When the (11-20) surface plane of InGaZnO₄ (IGZO) in R3m (t_film = 6.6 Å) is calculated with r²SCAN, the calculated band gap is 2.1 eV. In the lab, bulk InGaZnO4 (phase not stated) shows a band gap of 3.4 eV.

We ran vdW-DF on the (010) surface plane of HfTiNbN₃ in Imm2 (t_film = 6.5 Å) (remark: doubtful: it includes the strain energy of another functional's geometry) and found that its surface energy is 1.3 J/m².

When the neutral Ni self-interstitial in RuNi₃Si₈ in Cmmm (24-atom simulation cell) is calculated with DFT-LDA, the density of states within about 0.4 eV of the Fermi level is 0.285 states/eV per atom.

When HfMo2Si6 in C222 is calculated with GGA-PBEsol, the formation energy is -0.5 eV per atom.

When MgCdZn2Si2O8 in C2/m is calculated with MACE-MPA-0 (machine-learned potential), the bulk modulus is 165 GPa.

We ran r²SCAN on the (11-20) surface plane of CsCrS₂ in R-3m (t_film = 7.3 Å) and found that its net magnetic moment is 0.8 μB per atom.

We ran GGA-PBE on a (100) film of NaZnSb (about 9 Å thick, with Hg for the outermost Zn) and found that its calculated band gap is 0.0 eV.

When In3Ga2P3As2 in R3m is calculated with MACE-MPA-0 (machine-learned potential), the elastic constant C44 is 24.48 GPa.

When the (110) surface plane of CsCl-type nickel monoaluminide (t_film = 8.2 Å) is calculated with GGA-PBEsol (remark: doubtful: it includes the strain energy of another functional's geometry), the surface energy is 1.8 J/m².

When the (010) surface plane of MoSi₂C₃ in Imm2 (t_film = 9.7 Å) is calculated with GGA-PBE, the surface energy is 1.5 J/m².

When the (100) surface of beta-Sn in I41/amd (14.6 Å film) is calculated with DFT-LDA (remark: doubtful: it includes the strain energy of another functional's geometry), the surface energy is 0.6 J/m². Experiment gives Sn (I41/amd) a mean surface energy of 0.685 J/m² (at the melting point).

We ran PET-OMat-S (machine-learned potential) on I substituting for Se (site 2 of 3) in Ga4Se3S in P3m1 (1 in 12) (remark: doubtful: it includes the strain energy of another functional's geometry) and found that its substitution energy is 1.0 eV.

We ran GGA-PBE on Ge₂NI in Pmn2₁ and found that its calculated band gap is 0.7 eV.

When the (10-10) surface plane of δ-AuSn in P6₃/mmc (t_film = 11.3 Å) is calculated with GGA-PBE (remark: doubtful: it includes the strain energy of another functional's geometry), the surface energy is 0.6 J/m².

We ran GGA-PBE on the (110) surface plane of MgLuLi₂ in Fm-3m (t_film = 5.0 Å) and found that its surface energy is 0.6 J/m².

When the (111) surface plane of Si (silicon) (H-passivated thin film, t = 19.0 Å) is calculated with HSE, the electron affinity is 3.6 eV.

We ran SevenNet-0 (machine-learned potential) on the (11-20) surface plane of rhombohedral perovskite lanthanum aluminate (t_film = 10.7 Å) and found that its surface energy is 1.2 J/m².

When HfTi₂N₃ in Immm is calculated with RPBE, the density of states within about 0.2 eV of the Fermi level is 0.418 states/eV per atom.

We ran DFT-LDA on the (001) surface plane of HfOS (hafnium oxysulfide) in P2₁3 (t_film = 11.3 Å) and found that its calculated smallest direct gap is 2.079 eV.

When the (10-10) surface plane of TiMoN₂ in P-3m1 (t_film = 4.9 Å) is calculated with rVV10, the work function is 4.5 eV.

When a thin (001)-oriented layer of GdN (gadolinium nitride) (thickness t ≈ 10 Å) is calculated with GGA-PBE, the lattice constant a is 3.525 Å, the mean distance to the nearest neighbour is 2.364 Å and the height between the outermost atoms is 7.359 Å.

When the (010) surface of TaVO5 in P21/m (5.6 Å film) is calculated with DFT-LDA (remark: doubtful: it includes the strain energy of another functional's geometry), the surface energy is 0.7 J/m².

When substitutional Cl on the S site (5-fold site) in Sr₂SnS₄ in Ama2 (12.5% Cl doping) is calculated with LAK, the net spin moment of the cell is 1 μB and the largest spin moment on one atom is 0.354 μB.

We ran GGA-PBE on the neutral P self-interstitial in InAl₂P₃ in P3m1 (24-atom simulation cell) (remark: doubtful: the moment doesn't fit the electron count, so bands are partly filled on this k-mesh) and found that its net spin moment of the cell is 0.783 μB and its largest spin moment on one atom is 0.136 μB.